Calculated properties

We ran r²SCAN on TiAg<sub>3</sub>F<sub>7</sub> [#160] and found that its ordinary refractive index is 1.871 and its refractive index n<sub>c</sub> (E ∥ c) is 1.828. We ran r²SCAN on Ti<sub>2</sub>Ca<sub>3</sub>O<sub>7</sub> [#36] and found that its refractive index for light polarized along the a axis is 2.183, its refractive index for light polarized along the b axis is 2.226 and its refractive index n<sub>c</sub> (E ∥ c) is 2.218. Measurements on Ti2Ca3O7 (Cmc21) find a refractive index of 2.22 (at 589 nm, in the basal plane) and a refractive index of 2.16 (at 589 nm, along c). We ran r2SCAN and r2SCAN+rVV10 on SnZrSe<sub>4</sub> [#44] and found that its refractive index for light polarized along the a axis is 3.205, its refractive index for light polarized along the b axis is 3.399 and its refractive index n<sub>c</sub> (E ∥ c) is 2.717. When Al<sub>4</sub>CdSb<sub>4</sub>S [#160] is calculated with r²SCAN, the ordinary refractive index is 3.034 and the refractive index n<sub>c</sub> (E ∥ c) is 3.025. When SnAg<sub>2</sub>SrSe<sub>2</sub>S<sub>2</sub> [#5] is calculated with r²SCAN, the refractive index n for polarisation along θ = 53° from z, φ = 0° from x is 2.439, the refractive index n for polarisation along θ = 37° from z, φ = 180° from x is 2.684 and the refractive index for light polarized along the b axis is 2.788. When Al<sub>2</sub>SiTe [#122] is calculated with r2SCAN and r2SCAN+rVV10, the ordinary refractive index is 3.120 and the refractive index n<sub>c</sub> (E ∥ c) is 3.097. When PZT 75/25 (Pb<sub>4</sub>Zr<sub>3</sub>TiO<sub>12</sub>) [#107] is calculated with r²SCAN, the ordinary refractive index is 2.401 and the refractive index n<sub>c</sub> (E ∥ c) is 2.340. When AlGa<sub>3</sub>P<sub>4</sub> [#121] is calculated with r²SCAN, the ordinary refractive index is 2.969 and the refractive index n<sub>c</sub> (E ∥ c) is 2.971. When MgBeTe2 [I-42d] is calculated with r²SCAN, the ordinary refractive index is 2.447 and the refractive index n<sub>c</sub> (E ∥ c) is 2.431. When MgCu<sub>2</sub>SiTe<sub>3</sub>S [#8] is calculated with r²SCAN, the refractive index n for polarisation along θ = 89° from z, φ = 180° from x is 2.813, the refractive index for light polarized along the b axis is 2.911 and the refractive index n for polarisation along θ = 1° from z, φ = 0° from x is 3.014. When In<sub>3</sub>ScS<sub>6</sub> [#146] is calculated with r²SCAN, the ordinary refractive index is 2.791 and the refractive index n<sub>c</sub> (E ∥ c) is 2.770. We ran r2SCAN and r2SCAN+rVV10 on BaAg2SnTeS3 [P1] and found that its refractive index n for polarisation along θ = 80° from z, φ = −149° from x is 2.470, its refractive index n for polarisation along θ = 62° from z, φ = 116° from x is 2.636 and its refractive index n for polarisation along θ = 30° from z, φ = −42° from x is 2.758. We ran r2SCAN and r2SCAN+rVV10 on Ba<sub>4</sub>As<sub>2</sub>S [#122] and found that its ordinary refractive index is 2.714 and its refractive index n<sub>c</sub> (E ∥ c) is 2.773. When ZnAl10O16 [R3m] is calculated with r²SCAN, the ordinary refractive index is 1.748 and the refractive index n<sub>c</sub> (E ∥ c) is 1.733. When ScZn<sub>2</sub>BiO<sub>6</sub> [#146] is calculated with r²SCAN, the ordinary refractive index is 2.259 and the refractive index n<sub>c</sub> (E ∥ c) is 2.217. When Ca<sub>2</sub>SrBaSb<sub>2</sub>O [#107] is calculated with r²SCAN, the ordinary refractive index is 2.829 and the refractive index n<sub>c</sub> (E ∥ c) is 2.649. When Ba2Ag2SeSF2 [P4mm] is calculated with r²SCAN, the ordinary refractive index is 2.290 and the refractive index n<sub>c</sub> (E ∥ c) is 2.039. We ran r²SCAN on BaSi<sub>7</sub>N<sub>10</sub> [#7] and found that its refractive index n for polarisation along θ = 28° from z, φ = 0° from x is 2.012, its refractive index for light polarized along the b axis is 2.018 and its refractive index n for polarisation along θ = 62° from z, φ = 180° from x is 2.027. When Mg<sub>2</sub>SiSe<sub>4</sub> [#121] is calculated with r2SCAN and r2SCAN+rVV10, the ordinary refractive index is 2.149 and the refractive index n<sub>c</sub> (E ∥ c) is 2.152. When Y3Ge6N11 [P4bm] is calculated with r²SCAN, the ordinary refractive index is 2.315 and the refractive index n<sub>c</sub> (E ∥ c) is 2.307. We ran r2SCAN and r2SCAN+rVV10 on SrBaSeS [#160] and found that its ordinary refractive index is 2.144 and its refractive index n<sub>c</sub> (E ∥ c) is 2.145. We ran r²SCAN on ZnCaSrAs<sub>2</sub> [#36] and found that its refractive index for light polarized along the a axis is 3.055, its refractive index for light polarized along the b axis is 2.982 and its refractive index n<sub>c</sub> (E ∥ c) is 3.024. We ran r²SCAN on cristobalite-type germanium(IV) oxide [#92] and found that its ordinary refractive index is 1.669 and its refractive index n<sub>c</sub> (E ∥ c) is 1.664. As measured, GeO2 (α-quartz type, P3121) has a refractive index of 1.695 (in the basal plane) and a refractive index of 1.735 (along c). When MoWSe<sub>4</sub> [#187] is calculated with r2SCAN and r2SCAN+rVV10, the ordinary refractive index is 3.897 and the refractive index n<sub>c</sub> (E ∥ c) is 2.557.